Br1 H1 O1 Rb2(1 0 0) slab (space group No. 11), 13.1 Å thick by DFT-HSE06 -> height difference between the highest and lowest nuclei in the film 10.77 Å, shortest nearest-neighbor distance 0.961 Å